Co2Pt in P-3m1, +2% biaxial strain in the (0001) plane / WC / electronic DOS in a window of about ±0.2 eV centered on the Fermi energy 0.912 states/eV per atom / average band velocity magnitude at E_F 3.796 10⁵ m/s / spin polarization near E_F -60.07 % / largest single-site spin moment (m_max) 1.816 μ_B / m_L (most magnetic element) 0.107 μ_B / total energy per atom referenced to zero strain 14.84 meV per atom
Ru₃Ni₃Ge₂Si₂ in Cm, +1% biaxial (010) strain at constant perpendicular cell length / DFT (r2SCAN) / electronic DOS in a window of about ±0.2 eV centered on the Fermi energy 0.680 states/eV per atom / total energy per atom referenced to zero strain 3.163 meV per atom / mean in-plane stress (negative in compression) 3.579 GPa